Crystal  Symmetry  Case  Theory  ΔE_sub [eV]
C15 NbCo2  Fd-3m  Pb substituting for Nb, 1 in 8  MACE-MPA-0 (machine-learned potential)  1.72
enargite-type copper thiophosphate  -  Al dopant on a P site, 1 in 4  DFT (r2SCAN)  -1.75
IrTi₃Zr₂  R-3m  W dopant on a Ti site, 1 in 12  DFT (r2SCAN)  0.29
Sr3HfFe2O9  P-3m1  Ru substituting for Fe, 1 in 6  r2SCAN+rVV10  0.73